First-principles data

When BaMgCu (space group P-62m) is calculated with mBEEF (remark: doubtful: it includes the strain energy of another functional's geometry), the formation energy is -0.04 eV per atom.
When BaPd₂Sn₂ (space group P4/nmm) is calculated with PET-MAD-S 1.6 (machine-learned potential), the formation energy is -0.77 eV per atom.